Calculated properties

Formula; Symmetry; System; Functional; Electron work function [eV]
GdFe₄B(101̄1) slab; P6/mmm; outermost layer Gd, subsurface Fe; r2SCAN; 3.0
MoSi2-type Hf₂Cu(0 0 1) slab; I4/mmm; outermost layer Cu, subsurface Hf; r2SCAN; 4.3
NiAs-type PdSb(101̄1) slab; -; outermost layer Pd, subsurface Sb; r2SCAN; 4.5
HfTiP; P-62m; (11-20) surface, ending in Ti over 2 Hf; r2SCAN; 4.2
Rh6Sn5B2; P-62m; (11-20) surface, ending in Sn over 2 Sn; r2SCAN; 4.4
CaFeO3; Pnma; (010) surface, ending in CaO over O; r2SCAN; 3.2
Nb₂C(0 0 1) slab; Pbcn; outermost layer Nb, subsurface C; r2SCAN; 3.3
Np₂Co₂In(1 0 0) slab; P4/mbm; outermost layer Np, subsurface Co; r2SCAN; 2.9